{"formula": "a-HfO2 slab with 6.7 surface OH per nm²", "case": "reaction Hf(NO3)4 → Hf(NO3)3* + NO3* at a full inhibitor layer of (dimethylamino)trimethylsilane (bound by SiMe3(NMe2) + H* → SiC3H9* + C2H7N; 2.5 per nm²), surface cell area 1.19 nm²", "xc": "HSE06-D3(BJ)//r2SCAN+rVV10", "remark": "not checked against measurements; one patch of a glass that a learned potential made; the top may be a constrained point on the way into the layer; the top of the way in, as none of the reaction's own was located", "transition-state energy (relative to the separated reactants) [eV]": -0.02, "shift of the transition-state energy by the inhibitor (inhibited less uninhibited surface, each at its best site) [eV]": 2.26}
{"formula": "TiN(100) (clean surface)", "case": "reaction [C6H13BO2]* + Ru(tmm)(CO)3 → [C6H13BO2]Ru(tmm)(CO)2* + CO (Ru(tmm)(CO)3 = tricarbonyl(trimethylenemethane)ruthenium) at a full inhibitor layer of pinacolborane (bound by HBpin → HBpin*; 2.2 per nm²), 1.78 nm² supercell, gas pressure 10 Pa", "xc": "transition-state theory on rev-vdW-DF2//r2SCAN+rVV10", "remark": "not checked against measurements; a structure isn't fully relaxed; from a constrained structure, not a true saddle; other bonds change too; with estimated vibrations", "log10 of the rate constant of the reaction from the adsorbed state in s⁻¹ (250 °C)": -26.1}